{"formula": "a-InGaZnO4 at a low density of 5.24 g/cm³", "case": "O atom (bonded to 1 In and 3 Zn; to 2 In and 2 Zn without the defect; 3.70 Å from the defect) at interstitial H (charge +1; as a hydroxyl; nearest metals Ga at 2.4 Å, Ga at 2.6 Å, In at 2.8 Å, In at 3.1 Å and Zn at 3.3 Å)", "xc": "r2SCAN", "remark": "such values missed their lab check; a learned potential made the glass; includes a lasting rearrangement of the glass", "¹⁷O QCC (C_Q) [MHz]": -2.83, "electric field gradient asymmetry parameter": 0.39}
{"formula": "non-crystalline In-Zn oxide of metal composition In:Zn = 1:2", "case": "O atom (bonded to 4 Zn at 1.94 to 2.08 Å), quenched, defect-free, sample ID 4", "xc": "HSE06 on r2SCAN geometries", "remark": "such values missed their lab check; a learned potential made the glass", "¹⁷O QCC (C_Q) [MHz]": 2.41}
{"formula": "non-crystalline In-Ga oxide of metal composition In:Ga = 1:2", "case": "O atom (neighbours Ga at 1.80 Å (which has 4 O), Ga at 1.92 Å (4 O), In at 2.22 Å (6 O); 3.12 Å from the defect) at an O vacancy (charge 0; the missing O was bonded to 3 Ga; nearest metals Ga at 1.5 Å, Ga at 1.6 Å, Ga at 2.6 Å, In at 3.1 Å and Ga at 3.4 Å)", "xc": "HSE06 on r2SCAN geometries", "remark": "such values missed their lab check; a learned potential made the glass", "¹⁷O QCC (C_Q) [MHz]": -4.64, "electric field gradient asymmetry parameter": 0.80}
{"formula": "amorphous In-Ga-Zn-O (In:Ga:Zn = 2:3:1)", "case": "O atom (bonded to 2 In and 1 Ga at 1.82 to 2.21 Å), quenched, defect-free, sample ID 6", "xc": "HSE06 on r2SCAN geometries", "remark": "such values missed their lab check; a learned potential made the glass", "¹⁷O QCC (C_Q) [MHz]": 5.51}